Computed values

Compound & Symmetry & Case & Theory & EA [eV] & expt. \\
\hline
A-type yttria & P3̄m1 & (101̄1) slab, film thickness 11.1 Å & PBEsol & 1.51 & Y2O3 (Ia-3): electron affinity = 1.84 eV \\